With HSE06, we obtain for the Ta2WMo (110) surface in P4/mmm, no. 123 (film 9.1 angstroms in thickness) (remark: doubtful: it includes the strain energy of another functional's geometry) a surface energy σ of 3.06 J/m^2.
With EV93, we obtain for the SrSnS2 (010) surface in P21/m, no. 11 (film 10.4 angstroms in thickness) an ionization energy of 3.37 eV.
With PBEsol, we obtain for a neutral Ti vacancy in TiTa2Nb6 in C2/m (36-atom cell) a DOS near EF (about ±0.4 eV) of 1.354 states/eV per atom.
Calculations on a neutral selenium-on-sulfur antisite (site 2 of 2) in Pb7S3Se4 in C2/m, no. 12 (periodic cell with 28 atoms) with r²SCAN yield a calculated widest DOS gap near the Fermi level EF of 0.639 eV and a calculated energy separation between the highest filled and lowest empty states of 0.639 eV.